Crystal; Symmetry; System; Method; Result
K2Sc6Te9; P-62m; (0001)-oriented surface; r²SCAN+rVV10; surface energy γ 0.34 J m⁻²
SrCe2O4; I-42d; -; r2SCAN meta-GGA; "shear modulus 35 GPa; E 94 GPa"